| formula | case | method | remark | quadrupole coupling C_Q of ¹⁷O [MHz] |
|---|---|---|---|---|
| amorphous InGaZnO4 of low density (5.24 g/cm³) | O atom (bonded to 2 In and 1 Ga at 1.83 to 2.13 Å), defect-free, quenched sample 4 | HSE06 on r²SCAN geometries | such values missed their lab check; a learned potential made the glass | 5.41 |